First-principles data

## low-density amorphous InGaZnO4 (5.53 g/cm³), Ga atom (bonded to 4 O at 1.84 to 1.87 Å), pristine, quenched model 2
DFT (r2SCAN) results
remark: such values missed their lab check; a learned potential made the glass
⁷¹Ga quadrupole coupling C_Q (eQV_zz/h): -10.0 MHz
electric field gradient asymmetry parameter: 0.50

## C2/ScSi(010) (Sc/Si-terminated, axis convention c < a < b)
rev-vdW-DF2 results
remark: this method missed its lab check
E_form using CH4 gas and H2 gas as references: 3.18 eV

## single boron atom substituted into the aluminum lattice 2.4 Å beneath the (111) face, B shifts off the site during geometry optimization
r2SCAN+rVV10 on rescaled rev-vdW-DF2 geometries results
remark: the same calculation in rev-vdW-DF2 missed its lab check on pure metals; a whole plane shifted sideways, so it may depend on the slab's size; metastable, as a structure with a displaced host atom lies lower
E_form(B_Al) with respect to BH3(g) − 3/2 H2(g) and solid Al: 0.95 eV
energy of segregation from the corresponding site 4.7 Å deep to this site (negative if favorable): -0.09 eV

## indium gallium oxide (amorphous, 1 In per 1 Ga), In atom (bonded to 5 O; 2.69 Å from the defect) at interstitial H (charge -1; as a hydroxyl; nearest metals Ga at 2.4 Å, Ga at 2.5 Å, In at 2.7 Å, In at 2.7 Å and Ga at 2.7 Å)
DFT (r2SCAN) results
remark: not checked against measurements; a learned potential made the glass; metals trap two of the electrons, and in HSE06 such forms are almost never as stable as charge +1; includes a lasting rearrangement of the glass; without the cell's charged background, about 0.2 eV higher per unit of positive charge; with the core hole its sign may differ
In 1s BE shift (initial state only) vs. mean In BE of the defect-free film: -0.32 eV
initial-state In 1s core-level binding energy shift relative to the same atom in the defect-free structure: 0.01 eV

## Rh_4 on single-layer WS2, most stable structure located, not reacted with the substrate
rev-vdW-DF2 results
remark: the same calculation in r2SCAN+rVV10 missed its lab check
−E_form per atom of the adsorbed cluster, relative to isolated adatoms (positive = stable): 0.79 eV
single-atom removal energy, referenced to an isolated adatom on the surface: 1.48 eV
ΔE per atom relative to bulk metal: 2.33 eV
mean adsorption energy per atom relative to free atoms (positive = exothermic): 3.78 eV
dissociation energy into adsorbed 2-atom and 2-atom clusters: 1.68 eV

## the reaction Cu(P(CH3)3)(acac)* → Cu(acac)* + P(CH3)3* on Cu(111), acac: acetylacetonate
r2SCAN+rVV10//rev-vdW-DF2 results
remark: the same calculation in rev-vdW-DF2 missed its lab check
forward activation barrier from the adsorbed reactant: 0.32 eV
transition-state energy referenced to the vapour-phase reactant: -2.02 eV

## indium-doped wurtzite GaN (33.3% of cation sites), (0001) epitaxial film, 0% biaxial strain, alloy modeled by one Ga32In16N48 SQS
DFT-LDA results
remark: not checked against measurements
square of the thickness-mode electromechanical coupling factor k_t: 2.6 %

## L12 Ni3Ge, r²SCAN geometry
DFT (r2SCAN) results
Sharvin conductance per unit area through the (001) plane: 0.270 ×10¹⁵ S/m²
Sharvin conductance per unit area through the (110) plane: 0.301 ×10¹⁵ S/m²
Sharvin conductance per unit area through the (111) plane: 0.303 ×10¹⁵ S/m²